Calculated properties

Task: estimate the r2SCAN result for crystalline TiWN2 on amorphous HfO2 with 4.5 O/nm² between them (remark: a learned potential made the glass).
Answer: work function of the separated electrode 5.990 eV

Q: What does r2SCAN give for crystalline NbPd on amorphous HfO2 (remark: a learned potential made the glass)?
A: The work function of the separated electrode is 4.131 eV and the unrelaxed W<sub>ad</sub> is 2.809 J m-2.